- MgCdO2 (R-3m), In on Cd's site: HSE06 hybrid DFT (0/+) charge transition level above the VBM 2.92 eV, (0/+) charge transition level below the CBM 0.02 eV
- ordered Sc2Se0.5S2.5 (C2/m), (100) facet, Sc-terminated, with 2 S beneath: r2SCAN meta-GGA mean in-plane tensile surface stress 0.1 N/m
- Co4B6O13 (I-43m), (100) facet, terminated by a half layer of B, with 2 Co beneath: r2SCAN+U surface energy 1.9 J m-2
- ZnTaO3 (zinc tantalum oxide) (P-1), (001) facet, O-terminated, with TaO beneath, from the bulk band edges: r2SCAN meta-GGA electron affinity 4.2 eV
- Sm2CoScO6 (samarium cobalt scandium oxide) (P2_1/c), point defect V_Sm, in the growth that favours it most: r2SCAN with HSE06 band edges defect formation energy of the +1 charge state for EF at the valence band edge 6.42 eV, defect formation energy of the -3 charge state for EF at the valence band edge 8.52 eV
- α-aluminum(III) oxide, Si_Al–Zr_Al center: HSE06 hybrid DFT (remark: some electrons of Si_Al–Zr_Al(-3) may be the host's own; some electrons of Si_Al–Zr_Al(-4) may be the host's own) (4-/3-) charge transition level above the VBM 7.73 eV, (4-/3-) charge transition level below the CBM 0.38 eV
- cubic ceric oxide, point defect Zn_i: r2SCAN with HSE06 band edges (remark: further charges may be stable) PL band width W(300 K) for hole capture by the +1 state 0.39 eV
- Ba2Al6O11 (Pnnm), Ba migration by the vacancy mechanism, charge: 2, path: the easiest: HSE06 on a learned potential's paths migration energy ΔEm 2.20 eV
- RbNa2NiO2 (rubidium sodium nickel oxide) (I4/mmm), (100) facet, RbNa2NiO2-terminated, with RbNa2NiO2 beneath: r2SCAN meta-GGA surface energy 0.5 J m-2
- Ba2LaNbO6 (C2/m), Nb vacancy: DD-RSH-CAM (5-/3-) charge transition level above the VBM 3.14 eV, (5-/3-) charge transition level below the CBM 2.60 eV
- MgMnV(PO4)2F2 (P-1), (001) facet, O-terminated, with PF, O and O beneath: r2SCAN meta-GGA E_vac − EF 7.6 eV
- monoclinic ZrO2 (P21/c), Cl on O's site next to Hf on Zr's site: r2SCAN meta-GGA pairing energy (Cl_O (q = +1) + Hf_Zr (q = 0) -> (Cl_O-Hf_Zr) (q = +1), energy released on pairing) 0.01 eV, pairing energy (Cl_O (q = 0) + Hf_Zr (q = 0) -> (Cl_O-Hf_Zr) (q = 0), energy released on pairing) 0.01 eV
- Cd2P6O17 (P2_1/c), point defect V_O, site 2a at 0 0 0: DD-RSH-CAM (remark: further charges may be stable; By its imaginary polar vibration the perfect crystal would distort at 0 K, and these numbers are for the undistorted form) (0/2+) charge transition level above the VBM 5.07 eV, (0/2+) charge transition level below the CBM 4.50 eV
- Na4CdU3N8 (sodium cadmium uranium nitride) (R-3m), point defect In_Cd, in equilibrium with the phases into which the crystal would decompose: r2SCAN with HSE06 band edges (remark: further charges may be stable) defect formation energy with EF halfway between the VBM and CBM -0.34 eV
- Mg2Al4Si5O18 (Cccm), neutral point defect V_Si, site 4a at 0 0 0.25, Si-rich: r2SCAN meta-GGA total magnetic moment change ΔM 0.0 μ_B
- ordered Ca2Ge0.5Si0.5 (R-3m), (0001) facet, Ca-terminated, with Si beneath, from the bulk band edges: r2SCAN meta-GGA valence band maximum below the vacuum level 2.9 eV